Calculated properties

| Crystal | Symmetry | System | Functional | Remark | Free-to-bound emission linewidth at 0 K (hole capture in charge state -2) [eV] |
|---|---|---|---|---|---|
| monoclinic HfO₂ | P2₁/c, No. 14 | (Y_Hf–V_O) defect complex, 3-fold Hf-coordinated O site, mean distance 2.08 Å, total magnetic moment 0 μB for q = -1 and 1 μB for q = -2 | HSE06 | the pair isn't bound at some charges; the host also self-traps holes; such values missed their lab check | 0.48 |